{"compound": "3R-WS2", "system": "2D form, layer count 1", "method": "rev-vdW-DF2", "CBM depth below vacuum [eV]": 4.0}
{"compound": "Ba2PCl(11-20) surface", "space_group": "R-3m", "system": "11.4 Å slab", "method": "r2SCAN", "CBM depth below vacuum [eV]": 2.0}
{"compound": "TiGeO4(100) surface", "space_group": "Pmn21", "system": "7.3 Å slab", "method": "HSEsol", "CBM depth below vacuum [eV]": 4.0}
{"compound": "AlB3N4", "system": "2D form", "method": "LDA", "CBM depth below vacuum [eV]": 1.7}
{"compound": "BiSbS3", "space_group": "Cm", "system": "2D form, N = 2 layers", "method": "LDA", "CBM depth below vacuum [eV]": 5.4}
{"compound": "WLi4O4(101) surface", "space_group": "I4/m", "system": "8.8 Å slab", "method": "PBE", "CBM depth below vacuum [eV]": 2.1}
{"compound": "ordered Ga0.5Al0.5N(11-20) surface", "space_group": "R3m", "system": "4.7 Å slab", "method": "PBE+D4", "CBM depth below vacuum [eV]": 3.9}
{"compound": "SiO2(010) surface", "space_group": "Pna21", "system": "10.7 Å slab", "measured": "SiO2 (phase not stated): electron affinity 0.9 eV", "method": "LDA", "CBM depth below vacuum [eV]": 4.1}
{"compound": "beta-SiC(110) surface", "system": "4.7 Å thick hydrogen-passivated film", "method": "PBE0@PBE", "CBM depth below vacuum [eV]": 1.8}
{"compound": "Ga2SeS", "system": "neutral Ga-on-Se antisite in a sheet, 32-atom cell", "method": "HSE06", "remark": "doubtful", "CBM depth below vacuum [eV]": 5.0}
{"compound": "Al3Sb2P(100) surface", "space_group": "I-4m2", "system": "10.6 Å slab", "method": "RPBE", "CBM depth below vacuum [eV]": 4.3}
{"compound": "BN", "space_group": "Fmm2", "system": "2D form, layer count 1", "measured": "BN (cubic, F-43m): electron affinity -0.3 eV", "method": "revPBE", "CBM depth below vacuum [eV]": 1.1}
{"compound": "Y2TeO6(10-11) surface", "space_group": "R-3", "system": "9.8 Å slab", "method": "PBEsol", "CBM depth below vacuum [eV]": 3.1}
{"compound": "GeSc2Te4(100) surface", "space_group": "I-4m2", "system": "8.9 Å slab", "method": "PBEsol", "CBM depth below vacuum [eV]": 4.3}
{"compound": "ordered Hg0.5Zn0.5Se(11-20) surface", "space_group": "P3m1", "system": "8.3 Å slab", "method": "PBE", "CBM depth below vacuum [eV]": 4.3}
{"compound": "BiSbSe2Te", "system": "neutral selenium monovacancy (next to 2 Bi and 1 Sb) in a sheet, calculated in a cell of 20 atoms", "method": "PBE", "CBM depth below vacuum [eV]": 4.6}
{"compound": "MgZrN2", "space_group": "R-3m", "system": "(11-20) surface, 9.7 Å film", "method": "rVV10", "CBM depth below vacuum [eV]": 2.8}
{"compound": "BiIn2Ag3O6(010) surface", "space_group": "C2/m", "system": "5.1 Å slab", "method": "r2SCAN", "CBM depth below vacuum [eV]": 3.5}
{"compound": "WSe2", "system": "neutral selenium on the tungsten site in a sheet, calculated in a cell of 36 atoms", "method": "PW91", "CBM depth below vacuum [eV]": 4.5}
{"compound": "ordered GaP0.5Sb0.5", "system": "slab model of the (11-20) surface, thickness ~8 Å, Bi replacing the outermost Sb atoms", "method": "r2SCAN+D3(BJ)", "CBM depth below vacuum [eV]": 3.7}
{"compound": "K2SiF6", "system": "slab model of the (110) surface, thickness ~12 Å, Br replacing the outermost F atoms", "method": "PBE", "CBM depth below vacuum [eV]": 2.5}
{"compound": "AlN", "space_group": "F-43m", "system": "(110) surface, 10.8 Å film", "measured": "AlN (P63mc): electron affinity 1.9 eV", "method": "PBEsol", "CBM depth below vacuum [eV]": 3.1}
{"compound": "rutile SnO2(001) surface", "space_group": "P42/mnm", "system": "4.8 Å slab", "measured": "SnO2 (P42/mnm): electron affinity 4.8 eV", "method": "HSE06@PBE", "CBM depth below vacuum [eV]": 5.6}
{"compound": "HfGeO4(100) surface", "space_group": "I-4m2", "system": "3.8 Å slab", "method": "PBE", "CBM depth below vacuum [eV]": 4.4}